Calculated properties

We ran r2SCAN on an O atom (bonded to 1 In and 2 Ga; 3.69 Å from the defect) at an O vacancy with one H 4.8 Å away (charge -1; as H on metal; the missing O was bonded to 1 In and 2 Zn; the metals nearest to the vacant site are In at 1.4 Å, Zn at 2.0 Å, Zn at 2.5 Å, Zn at 3.1 Å and Zn at 3.3 Å) in amorphous In-Ga-Zn oxide (In:Ga:Zn = 1:1:2) (remark: not checked against measurements; a learned potential made the glass; metals trap two of the electrons, and in HSE06 such forms are almost never as stable as charge +1; without the cell's charged background, about 0.2 eV higher per unit of positive charge; with the core hole its sign may differ) and found that its initial-state O 1s core-level binding energy shift relative to the O average in the defect-free film is -0.20 eV and its initial-state O 1s core-level binding energy shift relative to the same atom in the defect-free structure is -0.65 eV.
When an F atom (bonded to C, and to Mo of the surface; one of 2 alike) of intact adsorbed CF3 on clean Mo(110) (coverage 0.89 per nm²) is calculated with RPBE ΔSCF on r²SCAN+rVV10 geometries (remark: not checked against measurements), the F 1s binding energy shift relative to F bonded to H in gas-phase HF (work function of the adsorbate-free surface added) is -3.60 eV.
When B on Al's site next to Be on Al's site in wurtzite AlN (P63mc) (in its lowest form at each charge) is calculated with HSE06 (remark: not checked against measurements), the hydrostatic strain-induced shift in formation energy for charge state q = 0 at ΔV/V = -1.5% is -232 meV, the hydrostatic strain-induced shift in formation energy for charge state q = 0 at ΔV/V = +1.5% is 220 meV, the ΔE$_{form}$ (-2% biaxial strain, (001) plane, q = 0) is -453 meV, the ΔE$_{form}$ (+2% biaxial strain, (001) plane, q = 0) is 362 meV, the strain-induced shift in formation energy for the lowest-energy defect orientation, uniaxial stress along [100], -1% strain, q = 0 is -106 meV and the strain-induced shift in formation energy for the lowest-energy defect orientation, uniaxial stress along [100], +1% strain, q = 0 is 31 meV.
We ran PBEsol on 6-atom copper nanoislands of triangular shape supported on the (111)-oriented surface of Cu (Fm$\bar{3}$m) (unreconstructed, one layer high on the crystal's own sites, 6×6 cell, one bounded by A steps (square microfacets) and one by B steps (triangular microfacets)) (remark: not checked against measurements; includes the corners and the periodic images) and found that its energy of the A-step island relative to the B-step island is 66.0 meV and its energy of the A-step island relative to the B-step island, per interatomic spacing along the perimeter is 6.3 meV.
We ran r²SCAN on HSE06 geometries on a vanadium dopant on a Si site in N$_{2}$OSi$_{2}$ (Cmc2$_{1}$) (charge -2, spin 3/2, about C1 symmetry, nucleus: V with 1 O at 1.92 Å and 3 N at 2.04 to 2.05 Å, part of the defect and with the most spin) (remark: not checked against measurements) and found that its vanadium-51 quadrupolar coupling C$_{Q}$ is 8.13 MHz.
When CH$_{3}$CH$_{2}$I adsorbate on Ru(0001) predosed with 1.3 dmpd per square nanometre (1.59 nm² cell, dmpd: 2,4-dimethylpentadienyl) is calculated with rev-vdW-DF2 (remark: this method missed its lab check on clean surfaces; the clean surface's cell may differ in width), the change in adsorption energy relative to the clean surface (positive = weaker binding) is 0.14 eV.
We ran r2SCAN on an O atom (bonded to 1 In, 1 Ga and 2 Zn; 3.25 Å from the defect) at an O vacancy holding one H (charge +1; as H on metal; the missing O was bonded to 1 In and 3 Zn; nearest metals Zn at 1.8 Å, Zn at 1.8 Å, Zn at 2.0 Å, In at 2.4 Å and Ga at 3.6 Å) in amorphous In-Ga-Zn-O (In:Ga:Zn = 1:1:4) (remark: such values missed their lab check; a learned potential made the glass) and found that its ¹⁷O NMR quadrupolar coupling parameter C_Q is 2.75 MHz and its electric field gradient asymmetry parameter is 0.52.
When a Ti atom (bonded to 5 N at 2.06 to 2.15 Å and 1 O at 2.12 Å; bonded to the added O; 2.2 Å into the electrode from the electrode's outer plane) at O on N's site (in the electrode's outer plane) in a stack of a-SiO$_{2}$ between two TiN(001) contacts (1.7 extra O/nm²) is calculated with r²SCAN ΔSCF (remark: atoms' shifts narrowly missed their lab check; one small model of the interface), the Ti 2p3/2 core-electron binding energy (CEBE) from the Fermi level, with one-line calibration to experiment is 455.28 eV and the Ti 2p XPS chemical shift from the mean line of the electrode interior in the defect-free stack is 0.19 eV.
When the acid dissociation [Hg(C$_{3}$H$_{3}$O$_{4}$)(H$_{2}$O)$_{4}$]⁺(aq) ⇌ [Hg(C$_{3}$H$_{3}$O$_{4}$)(OH)(H$_{2}$O)$_{2}$](aq) + H$_{2}$O + H⁺(aq) (ligand, in any protonation state: malonate) is calculated with PBE0-D3(BJ)/SMD//B3LYP-D4 with no outer waters and a literature proton hydration energy (remark: the same calculation in ωB97M-V/SMD missed its lab check; the method's mean absolute error on like measurements is 4.1 log units), the pKa value at 25 °C is -1.8.
When a Cl adatom on Al(110) is calculated with transition-state theory on PBEsol with r²SCAN+rVV10's prefactor (remark: the same calculation in r2SCAN+rVV10 missed its lab check on barriers; only a scale, as the barrier is under 3 kT), the single-path hopping rate in the most favorable direction at 100 °C is 1.1e+11 s⁻¹, the single-path hopping rate in the most favorable direction at 250 °C is 2.4e+11 s⁻¹ and the single-path hopping rate in the most favorable direction at 400 °C is 3.7e+11 s⁻¹.
When an O atom (bonded to 2 In, 1 Ga and 1 Zn; 2.98 Å from the defect) at interstitial H (charge -1; as H on metal; nearest metals Ga at 1.7 Å, In at 2.2 Å, Ga at 2.8 Å, Zn at 2.9 Å and In at 3.0 Å) in amorphous In-Ga-Zn oxide (In:Ga:Zn = 2:3:1) is calculated with LAK on r²SCAN geometries (remark: such values missed their lab check; a learned potential made the glass; usually not the lowest form at this charge; includes a lasting rearrangement of the glass), the ¹⁷O NMR quadrupolar coupling parameter C_Q is -1.23 MHz.
When the reaction Co(tmeda)(C2H5)Cl* → Co(tmeda)(C2H4)Cl* + H* on Co(0001) (tmeda: tetramethylethylenediamine) is calculated with RPBE//rev-vdW-DF2 (remark: this method puts whole depositions too far uphill; a bond is so stretched that an adsorbate may be little more than its pieces), the ΔE of reaction with adsorbates at infinite separation is 0.18 eV.
When an Al interstitial in AlAu (P2$_{1}$/m) (cell with β = 92°) is calculated with RPBE (remark: the same calculation in r2SCAN missed its lab check on diffusion in compounds; a lower path may exist; the path runs obliquely to this direction), the E$_{m}$ across (001) is 0.64 eV and the diffusion activation energy Q (formation plus migration) across (001), stoichiometric, 300 °C is 2.35 eV.
We ran r²SCAN+rVV10 on a single Ta adatom on clean InP(110) (remark: this method missed its lab check on metal adatoms; a lower site may have been missed; one such structure, met by chance) and found that its atomic adsorption energy with respect to the isolated atom, once incorporated into or reconstructing the surface is -5.697 eV.
When the gas-phase dissociative ionization e⁻ + GeH3(SMe) → GeH3 + SMe⁺ (rearranged) + 2 e⁻ is calculated with B2GP-PLYP-D3(BJ)//ωB97X-D3(BJ) (remark: not checked against measurements), the thermochemical reaction threshold ΔE(0 K) is 11.05 eV.
When substitutional H at the W site 5.1 Å below the Si-terminated (112) surface of tetragonal WSi$_{2}$ (H sits at the side of the vacancy, whose formation is included) is calculated with BEEF-vdW on rescaled rev-vdW-DF2 geometries (remark: the same calculation in rev-vdW-DF2 missed its lab check on pure metals), the defect formation energy of substitutional H at W site, referenced to gaseous ½ H$_{2}$ and elemental solid W is 3.63 eV.
We ran PBEsol on r²SCAN geometries on In impurity in CHf (Fm$\bar{3}$m) (rich limits set by the pure elements or spontaneous vacancies, ignoring other compounds) (remark: the same calculation in r2SCAN missed its lab check) and found that its activation energy for C-vacancy-mediated diffusion at equilibrium under Hf-rich conditions, referenced to the most stable site is 3.46 eV and its activation energy for C-vacancy-mediated diffusion at equilibrium under C-rich conditions, referenced to the most stable site is 6.68 eV.
We ran r2SCAN on a V_N–S complex near the Si$_{3}$N$_{4}$/polar GaN interface (1.2 Å into the amorphous Si3N4 from interface 1, the Ga face, (0001), of GaN against Si3N4) (remark: one site in one model; not checked against measurements) and found that its binding energy of S relative to a free S atom (positive if bound), charge state +1 before and after binding is 5.46 eV, its binding energy relative to an isolated S atom (positive if bound) with the Fermi level at the valence band maximum of GaN is 4.96 eV, its E$_{bind}$(S) (isolated-atom reference, exothermic positive, E$_{F}$ at midgap of GaN) is 5.46 eV and its S removal energy referenced to the free atom at E$_{F}$ = E$_{v}$ + E$_{g}$ of GaN (positive if bound) is 5.17 eV.
We ran TASK on an As vacancy near the interface of HfO2 on GaAs(110) (5.0 Å into the GaAs from interface 1, the upper (110) face of GaAs against HfO2, at a site bonded to 4 Ga) (remark: one site in one model; a metastable level in HSE06; the defect moves or rebonds away from this site; the same calculation in HSE06 missed its lab check) and found that its energy of the -1/-2 transition level relative to the valence-band edge of GaAs is 0.99 eV and its energy of the -2/-3 transition level relative to the valence-band edge of GaAs is 0.57 eV.
When hydrogen interstitial defect in amorphous In-Sn-Zn oxide of metal composition In:Sn:Zn = 4:1:1 (150-atom sample no. 4) is calculated with HSE06 (relaxed in HSE06) + transition-state theory with r²SCAN prefactors (remark: a learned potential made the glass; the activation energy is too high, to judge by measurements on In-Ga-Zn oxides), the log10 of the defect diffusion coefficient in cm²/s for charge state +1 at 100 °C is -17.2, the log10 of the defect diffusion coefficient in cm²/s for charge state +1 at 200 °C is -13.8, the log10 of the defect diffusion coefficient in cm²/s for charge state +1 at 300 °C is -11.6 and the log10 of the defect diffusion coefficient in cm²/s for charge state +1 at 400 °C is -10.1.
When a Ga vacancy with 2 extra H atoms near the Al$_{2}$SiO$_{5}$/GaN(0001) interface (3.5 Å into the GaN from interface 1, the Ga face, (0001), of GaN against Al2SiO5) is calculated with HISS (remark: one site in one model; the defect moves or rebonds away from this site; includes a wider rearrangement of the stack; an unsure charge correction; not checked against measurements), the binding energy of 2 H relative to free atoms (positive = bound), in charge state +4 before and after is 7.97 eV, the binding energy of 2 H relative to free atoms (positive = bound), in charge state +3 before and after is 8.07 eV, the binding energy of 2 H relative to free atoms (positive = bound), in charge state +2 before and after is 7.71 eV and the energy released on binding 2 free H atoms, E$_{F}$ = E$_{VBM}$ of GaN is 8.38 eV.
We ran r²SCAN+rVV10 on the removal of one surface atom as SiF(g) on Si(111), with one OH on each top Si atom, after replacing 7.8 OH per nm² by F (1.15 nm² cell) (remark: not checked against measurements; an upper bound) and found that its removal energy at the easiest site found, with any ligands taken from the surface is 6.09 eV.
We ran rev-vdW-DF2 on a 6-layer WSe$_{2}$ with stacking sequence AbA-BcB-AbA-BcB-CaC-BcB (sites lettered from the bottom, anions in capitals) (remark: not checked against measurements; sensitive to the choice of valence shells) and found that its interlayer E$_{bind}$ (per interface) is 22.50 meV/Å^2.
When zinc blende ZnS with Mg on 25% of the cation sites (stress-free, one quasi-random Zn36Mg12S48 cell) is calculated with PBEsol (remark: not checked against measurements), the a lattice parameter is 5.429 Å.
When Al(CH$_{3}$)$_{2}$Cl on Al/Ni-terminated NiAl(110) with 3.2 preadsorbed PF$_{3}$ per nm² (0.94 nm² cell) is calculated with optB88-vdW//rev-vdW-DF2 (remark: the same calculation in rev-vdW-DF2 missed its lab check on clean surfaces; it may split as it lands), the adsorption energy E$_{ads}$ (negative = bound) is -0.94 eV and the change in adsorption energy relative to the clean surface (positive = weaker binding) is 0.28 eV.
We ran DD-r²SCAN on the complex formed by a Ti dopant on a Hf site and a Mg dopant on a Hf site in monoclinic HfO$_{2}$ (net spin 0 μB at charge 0 and 1 μB at charge -1, in a metastable form at charge -1) (remark: one charge is never the lowest (negative U); such values missed their lab check) and found that its structural relaxation energy of the q = 0 state from the atomic positions of the q = -1 state is 1.14 eV, its Huang–Rhys factor in charge state 0, starting from the geometry of charge state -1 is 20, its ħΩ (charge 0, 0/-1 configuration coordinate) is 51 meV, its structural relaxation energy of the q = -1 state from the atomic positions of the q = 0 state is 1.18 eV, its Huang–Rhys factor in charge state -1, starting from the geometry of charge state 0 is 22 and its ħΩ (charge -1, 0/-1 configuration coordinate) is 50 meV.
We ran TASK on r²SCAN geometries on α-Ga$_{2}$O$_{3}$:W (R-3c) with W_Ga on 3.12% of Ga sites, 1.3×10²¹ cm⁻³ (periodic array of neutral dopants, at the undoped r2SCAN lattice, site symmetry 3, no spin-orbit coupling) (remark: not checked against measurements) and found that its average minority-spin W d-level energy in the conduction band above the valence-band edge is 7.26 eV, its minority-spin W d conduction-band level bottom above the VBM is 7.12 eV, its upper band edge of the W d level (minority spin) in the CB above the VB edge is 7.50 eV, its occupancy of the minority-spin W d resonance in the conduction band is 0.0 % and its W projection of the minority-spin W d-like band in the CB is 65 %.
When a free-standing α-Ga$_{2}$O$_{3}$(10$\bar{1}$0) slab (corundum, R$\bar{3}$c) with 3 cation layers (indexed on a 5.0 × 5.0 × 13.4 Å cell, bare) is calculated with r²SCAN+rVV10 (remark: not checked against measurements; the film left that phase as it relaxed, and what it became depends on the search), the average bond distance in metal layer 1 counting from the face with the higher vacuum energy is 1.848 Å, the average bond distance in metal layer 2 counting from the face with the higher vacuum energy is 1.873 Å and the average bond distance in metal layer 3 counting from the face with the higher vacuum energy is 1.859 Å.
When inward diffusion of P at the Al/Sc-terminated Al3Sc(111) surface (1.1 P atoms/nm², from its most stable site up to 2.15 Å deep to that 2.15 to 4.3 Å deep) is calculated with r²SCAN+rVV10 on rescaled rev-vdW-DF2 geometries (remark: not checked against measurements; a host atom moved far off its site; metastable, as a structure with a displaced host atom lies over 1 eV lower; the saddle leads to a state with a displaced host atom; not the effective barrier, as the route passes a lower minimum that would trap the atom), the E$_{TS}$ − E$_{IS}$ without zero-point energy is 1.28 eV.
When an intermediate in the gas-phase ligand metathesis HfI$_{4}$ + Ga(CH$_{3}$)$_{3}$ → Hf(CH$_{3}$)I$_{3}$ + Ga(CH$_{3}$)$_{2}$I (singlet, with both the old and the new bonds, off the path) is calculated with ωB97X-D3(BJ), the r(Hf–I) of the scissile bond is 2.86 Å, the Mayer bond order of the Hf–I bond broken in the reaction is 0.70, the r(Ga–C) of the scissile bond is 2.03 Å, the Mayer bond order of the Ga–C bond broken in the reaction is 0.81, the d(Hf–C) for the bond formed by the reaction is 2.66 Å and the MBO of the Hf–C bond that forms in the reaction is 0.34.
When gaseous Rh(C2H4) (name: (ethylene)rhodium) is calculated with binary-encounter-Bethe (BEB) theory on G0W0 levels//ωB97X-D3(BJ) (remark: not checked against measurements), the maximum total ionisation cross section by electron impact is 15.0 Å² and the peak position of the electron-impact ionization cross section is 68 eV.
When the band of the antisymmetric C-H stretch of CH3 bonded to C (6 modes per cell) at the reacting site after the step O-HfCl3* + tBuOH → O-HfCl2(OtBu)* + HCl (earlier: HfCl4 binds at O-H and loses Cl as HCl) on α-cristobalite SiO$_{2}$(101) surface with 4.9 single silanol groups per nm² (1.6 nm² cell) is calculated with PBEsol (remark: not checked against measurements; the product may have lower forms), the per-cell infrared absorption intensity for light polarized normal to the surface is 35 km/mol.